According to PW91, the WRuO4(010) surface (space group Cmmm, no. 65) (13.7 Å film) has a surface energy σ of 0.99 J/m².

At the HSE06@PBE level, the Cd3SeS2(100) surface (space group Imm2, no. 44) (10.4 Å film) shows a calculated E_gap of 2.29 eV.

At the DFT (PBEsol) level, Li substituting for Ni (next to 4 Co, 4 Fe and 4 Ni) in Fe2Co3Ni3 (space group P-4m2) (16.7% Li) shows a cell length a of 3.517 Å, a c lattice constant of 6.835 Å, an average distance from the dopant site to its 12 nearest neighbors of 2.473 Å and a change in average atomic volume of 0.097 %.

According to DFT (PBE), a neutral C interstitial in W2CSi (space group P63/mmc) (32-atom cell) has an electronic DOS in a window of about ±0.4 eV centered on the Fermi energy of 0.502 states/eV per atom.